Calculated properties

At the SCAN level, SiGe$_{4}$C$_{3}$ in P$\bar{4}$3m, #215 shows an excess enthalpy over a mechanical mixture of P$\bar{4}$3m Si$_{5}$C$_{3}$ and P$\bar{4}$3m Ge$_{5}$C$_{3}$ of 64.67 meV per atom.